Calculated properties

ωB97X-D3(BJ) predicts that the gas-phase ligand exchange NiCl2 + SiH3N(CH3)2 → Ni(N(CH3)2)Cl + SiH3Cl has a Δ‡S at 298 K and 1 bar (triplet path, vs. separated reactants) of -167.4 J/(mol K) and a change in zero-point energy on going from the free reactants to the triplet transition state of 4.3 kJ/mol.
ωB97X-D3(BJ) predicts that the gas-phase addition W((CH3)3CN)2(N(CH3)2)2 + H2 → WH((CH3)3CNH)((CH3)3CN)(N(CH3)2)2 has an entropy of activation at 298 K with respect to the free reactants (singlet channel, 1 bar standard state) of -130.0 J/(mol K) and a zero-point energy of the singlet transition state relative to the separated reactants of 10.8 kJ/mol.
ωB97X-D3(BJ) gives the gas-phase oxidative addition CuCp + CH3OH → CuH(CH3O)Cp an entropy of activation at 298 K with respect to the free reactants (singlet channel, 1 bar standard state) of -141.9 J/(mol K) and a zero-point energy of the singlet transition state relative to the separated reactants of -8.3 kJ/mol.
ωB97X-D3(BJ) predicts that the gas-phase formation of Ta(CH3)3F2 and HCl from Ta(CH3)3ClF and HF by protonolysis has an entropy of activation at 298 K with respect to the free reactants (singlet channel, 1 bar standard state) of -155.9 J/(mol K) and a zero-point energy of the singlet transition state relative to the separated reactants of 1.8 kJ/mol.
ωB97X-D3(BJ) predicts that the protolytic cleavage of a ligand from Ta(CH3)3Cl2 by CH3C(O)OH yielding Ta(CH3C(O)O)(CH3)2Cl2 and CH4 in the gas phase has an entropy of activation at 298 K with respect to the free reactants (singlet channel, 1 bar standard state) of -200.9 J/(mol K) and a zero-point energy of the singlet transition state relative to the separated reactants of 0.5 kJ/mol.
ωB97X-D3(BJ) gives the gas-phase protolysis Pt(CH3)2(cod) + CH3SH → Pt(CH3S)(CH3)(cod) + CH4 (cod: 1,5-cyclooctadiene) an entropy of activation at 298 K with respect to the free reactants (singlet channel, 1 bar standard state) of -176.3 J/(mol K) and a zero-point energy of the singlet transition state relative to the separated reactants of -0.9 kJ/mol.
ωB97X-D3(BJ) predicts that the vapor-phase protonolysis of Hf(N(CH3)2)4 with H2O2, yielding Hf(N(CH3)2)3(OOH) + HN(CH3)2 has an entropy of activation at 298 K with respect to the free reactants (singlet channel, 1 bar standard state) of -185.7 J/(mol K) and a zero-point energy of the singlet transition state relative to the separated reactants of -0.6 kJ/mol.
ωB97X-D3(BJ) predicts that the gas-phase reaction Si(CH3)3(N(CH3)2) + HBr → SiBr(CH3)2(N(CH3)2) + CH4 has an entropy of activation at 298 K with respect to the free reactants (singlet channel, 1 bar standard state) of -159.0 J/(mol K) and a zero-point energy of the singlet transition state relative to the separated reactants of 8.6 kJ/mol.
ωB97X-D3(BJ) gives the gas-phase abstraction Ir(EtCp)(CO)2 + H → Ir(cyclo[C(CHCH3)CHCHCHCH])(CO)2 + H2 an entropy of activation at 298 K with respect to the free reactants (doublet channel, 1 bar standard state) of -99.5 J/(mol K) and a vibrational zero-point component of Δ‡H on the doublet PES referenced to the separated reactants of -6.9 kJ/mol.
ωB97X-D3(BJ) predicts that SiH2I2 + SiF2 → SiH2ISiF2I (insertion, gas phase) has an entropy of activation at 298 K with respect to the free reactants (singlet channel, 1 bar standard state) of -164.0 J/(mol K) and a zero-point energy of the singlet transition state relative to the separated reactants of 4.0 kJ/mol.
ωB97X-D3(BJ) predicts that the gas-phase conversion of the N,N'-dimethylacetamidinate complex Rh(Me-amd)(CO)2 to RhH(Me-amd)Br(CO)2 by oxidative addition of HBr (Me-amd: N,N'-dimethylacetamidinate) has an entropy of activation at 298 K with respect to the free reactants (singlet channel, 1 bar standard state) of -151.9 J/(mol K) and a zero-point energy of the singlet transition state relative to the separated reactants of 2.7 kJ/mol.
ωB97X-D3(BJ) predicts that the gas-phase oxidative addition Rh(C2H4)2(acac) + HF → RhH(C2H4)2(acac)F (acac: acetylacetonate) has an entropy of activation at 298 K with respect to the free reactants (singlet channel, 1 bar standard state) of -131.5 J/(mol K) and a zero-point energy of the singlet transition state relative to the separated reactants of -0.2 kJ/mol.
ωB97X-D3(BJ) gives the gas-phase oxidative addition Mo(EtCp)2 + H2O → MoH(EtCp)2(OH) an entropy of activation at 298 K with respect to the free reactants (singlet channel, 1 bar standard state) of -172.5 J/(mol K) and a zero-point energy of the singlet transition state relative to the separated reactants of 2.4 kJ/mol.
ωB97X-D3(BJ) predicts that Cu(iPr-amd) + NH2 → Cu(CH3CH(CH3)NC(CH2)NCH(CH3)CH3) + NH3 (gas-phase abstraction) (iPr-amd: N,N'-diisopropylacetamidinate) has an entropy of activation at 298 K with respect to the free reactants (doublet channel, 1 bar standard state) of -178.4 J/(mol K) and a vibrational zero-point component of Δ‡H on the doublet PES referenced to the separated reactants of 4.5 kJ/mol.
ωB97X-D3(BJ) predicts that the gas-phase abstraction ScCp2Cl + SiH3 → ScCp2 + SiH3Cl has an entropy of activation at 298 K with respect to the free reactants (doublet channel, 1 bar standard state) of -177.3 J/(mol K) and a vibrational zero-point component of Δ‡H on the doublet PES referenced to the separated reactants of 8.5 kJ/mol.
ωB97X-D3(BJ) gives the gas-phase protolysis TaHCp2Cl2 + HCl → TaCp2Cl3 + H2 an entropy of activation at 298 K with respect to the free reactants (singlet channel, 1 bar standard state) of -163.5 J/(mol K) and a zero-point energy of the singlet transition state relative to the separated reactants of 4.6 kJ/mol.
ωB97X-D3(BJ) predicts that the gas-phase ligand exchange SiHF3 + SiH4 → SiH2F2 + SiH3F has an entropy of activation at 298 K with respect to the free reactants (singlet channel, 1 bar standard state) of -130.3 J/(mol K) and a zero-point energy of the singlet transition state relative to the separated reactants of 7.9 kJ/mol.
PBE0-D3(BJ) gives the gas-phase reaction Al(Me-amd)Cl2 → Al(CH3)Cl2 + CH3NCNCH3 (Me-amd: N,N'-dimethylacetamidinate) (remark: the same calculation in ωB97M-V missed its lab check on main-group barriers; the saddle lies below the separated products; a bond opens before this saddle, over an unknown barrier) a one-step entropy of activation (298 K, 1 bar) of 10 J/(mol K).
ωB97X-D3(BJ) predicts that the gas-phase protolysis AlF3 + PH3 → Al(PH2)F2 + HF has an entropy of activation at 298 K with respect to the free reactants (singlet channel, 1 bar standard state) of -141.1 J/(mol K) and a zero-point energy of the singlet transition state relative to the separated reactants of 1.3 kJ/mol.
ωB97X-D3(BJ) gives the gas-phase formation of PH2SiBr3 and HBr from SiBr4 and PH3 by protonolysis an entropy of activation at 298 K with respect to the free reactants (singlet channel, 1 bar standard state) of -137.3 J/(mol K) and a zero-point energy of the singlet transition state relative to the separated reactants of 1.9 kJ/mol.
ωB97X-D3(BJ) predicts that the gas-phase abstraction SiCl(CH3)3 + O → SiCl(CH2)(CH3)2 + OH has a Δ‡S at 298 K and 1 bar (triplet path, vs. separated reactants) of -110.3 J/(mol K) and a change in zero-point energy on going from the free reactants to the triplet transition state of -15.8 kJ/mol.
ωB97X-D3(BJ) predicts that the ligand-exchange pathway from PtCl2(CO)2 + SiF4 to PtClF(CO)2 + SiClF3 in the gas phase has an entropy of activation at 298 K with respect to the free reactants (singlet channel, 1 bar standard state) of -168.3 J/(mol K) and a zero-point energy of the singlet transition state relative to the separated reactants of 1.4 kJ/mol.
ωB97X-D3(BJ) predicts that the gas-phase reaction Al(CH3)3 + HOSiH2OSiH2OH → Al(OSiH2OSiH2OH)(CH3)2 + CH4 (path: direct proton transfer from the second OH; second reactant: a molecular model of a pair of neighbouring silanols; surface modeled: silica) has an entropy of activation at 298 K with respect to the free reactants (singlet channel, 1 bar standard state) of -191.2 J/(mol K) and a zero-point energy of the singlet transition state relative to the separated reactants of -1.5 kJ/mol.
ωB97X-D3(BJ) gives the ligand-exchange pathway from Ga(C2H5)3 + GeH4 to GaH(C2H5)2 + GeH3CH2CH3 in the gas phase an entropy of activation at 298 K with respect to the free reactants (singlet channel, 1 bar standard state) of -172.6 J/(mol K) and a zero-point energy of the singlet transition state relative to the separated reactants of 11.5 kJ/mol.
ωB97X-D3(BJ) gives the ligand exchange Sb(N(CH3)2)3 + BH3 → SbH(N(CH3)2)2 + BH2N(CH3)2 in the gas phase an entropy of activation at 298 K with respect to the free reactants (singlet channel, 1 bar standard state) of -159.2 J/(mol K) and a zero-point energy of the singlet transition state relative to the separated reactants of 13.2 kJ/mol.
ωB97X-D3(BJ) gives the gas-phase protolysis WCl3F2 + HF → WCl2F3 + HCl an entropy of activation at 298 K with respect to the free reactants (doublet channel, 1 bar standard state) of -148.1 J/(mol K) and a vibrational zero-point component of Δ‡H on the doublet PES referenced to the separated reactants of -3.0 kJ/mol.
ωB97X-D3(BJ) predicts that the gas-phase oxidative addition of CH3OH to Ru(CH2CHCHCH2)(CO)2 to form RuH(CH2CHCHCH2)(CH3O)(CO)2 has an entropy of activation at 298 K with respect to the free reactants (singlet channel, 1 bar standard state) of -174.9 J/(mol K) and a zero-point energy of the singlet transition state relative to the separated reactants of -6.9 kJ/mol.
ωB97X-D3(BJ) gives the gas-phase formation of Ti(CH3S)F3 and HF from TiF4 and CH3SH by protonolysis an entropy of activation at 298 K with respect to the free reactants (singlet channel, 1 bar standard state) of -146.7 J/(mol K) and a zero-point energy of the singlet transition state relative to the separated reactants of -2.4 kJ/mol.
ωB97X-D3(BJ) gives the gas-phase formation of Ta(CH3S)Cl4 and HCl from TaCl5 and CH3SH by protonolysis an entropy of activation at 298 K with respect to the free reactants (singlet channel, 1 bar standard state) of -166.1 J/(mol K) and a zero-point energy of the singlet transition state relative to the separated reactants of -2.4 kJ/mol.
ωB97X-D3(BJ) gives the gas-phase reaction of Ir(hfac)(CO)2 with H2O to give IrH(hfac)(OH)(CO)2 (hfac: hexafluoroacetylacetonate) an entropy of activation at 298 K with respect to the free reactants (singlet channel, 1 bar standard state) of -140.2 J/(mol K) and a zero-point energy of the singlet transition state relative to the separated reactants of -2.7 kJ/mol.
ωB97X-D3(BJ) gives the gas-phase ligand exchange Ni(dmap)2 + AlH3 → NiH(dmap) + AlH2(dmap) (dmap: 1-dimethylamino-2-propoxide) (remark: spin-contaminated) an entropy of activation at 298 K with respect to the free reactants (singlet channel, 1 bar standard state) of -162.0 J/(mol K) and a zero-point energy of the singlet transition state relative to the separated reactants of 9.5 kJ/mol.
ωB97X-D3(BJ) predicts that the gas-phase abstraction reaction of Br atoms with SiH2Cl2 to give SiHCl2 and HBr has an entropy of activation at 298 K with respect to the free reactants (doublet channel, 1 bar standard state) of -78.4 J/(mol K) and a vibrational zero-point component of Δ‡H on the doublet PES referenced to the separated reactants of -7.3 kJ/mol.